[r²SCAN] ZnMo2O7 [P21]: electron density of states mass = 11 m_e, effective density of conduction states at 300 K = 8.7e+20 per cm³, distance to the next conduction band = 0.00 eV, hole mass = 4.9 m_e, hole density of states mass = 6.5 m_e, effective density of valence states at 300 K = 4.1e+20 per cm³
[r²SCAN] W2SiP [P4mm, no. 99]: reflectance (450 nm) = 51 %, reflectance (550 nm) = 49 %, reflectance (633 nm) = 45 %, reflectance (650 nm) = 44 %
[r2SCAN+rVV10] Ni3La4Sb8 [I-42m, no. 121]: reflectance (450 nm) = 40 %, reflectance (550 nm) = 42 %, reflectance (633 nm) = 46 %, reflectance (650 nm) = 48 %
[r²SCAN] RuHf10Sb5 [I422, no. 97]: volume = 21.0 Å³ per atom